sodalite-type MgO, neutral missing O atom (V_O), 24-atom cell, Mg-rich | PBEsol+D3(BJ) | formation energy 0.89 eV
RhCuAl4 (I422), neutral Cu vacancy, 24-atom cell, from the pure elements | PET-OMat-S (machine-learned potential) | formation energy 0.93 eV